Compound, Method, Remark, Refractive index at 633 nm
melt-quenched amorphous Zn₀.₄₆Al₀.₃₆In₀.₁₈O₁.₂₇, r2SCAN with HSE06's shift, a learned potential made the glass, 1.896
melt-quenched amorphous Sn₀.₅₆Al₀.₃₁Mg₀.₁₃O₁.₇₁₅, r2SCAN with HSE06's shift, a learned potential made the glass, 1.911
melt-quenched amorphous Zn₀.₆₁Ga₀.₂₂In₀.₁₇O₁.₁₉₅, r2SCAN with HSE06's shift, a learned potential made the glass, 2.048
amorphous Sn44Ga29In27 oxide, r2SCAN with HSE06's shift, a learned potential made the glass, 2.060
amorphous In63Sn20Ga17 oxide, r2SCAN with HSE06's shift, a learned potential made the glass, 2.100
amorphous Zn40Sn33Ga27 oxide, r2SCAN with HSE06's shift, a learned potential made the glass, 2.031
amorphous Zn70Ga15Si15 oxide, r2SCAN with HSE06's shift, a learned potential made the glass, 1.865
melt-quenched amorphous Si₀.₄₃C₀.₃₆H₀.₂₁ (2.448 g/cm3), r2SCAN with HSE06's shift, a learned potential made the glass; this method failed a lab check: refractive index, 2.674